compound, symmetry, system, functional, remark, ZPE-uncorrected E_bind(S_i–vacancy) with attraction taken as positive [eV], "Eb of interstitial S to the vacancy (with ZPE, Eb > 0 for attraction) [eV]"
cubic trinickel silicide (Ni₃Si), #221, "S bound to the Ni vacancy, 11 Ni and 1 Si neighbouring S, after migration of one Si from its own sublattice to that of Ni", r2SCAN, "not checked against measurements; the small cell strains the interstitial, raising its energy", 3.58, 3.61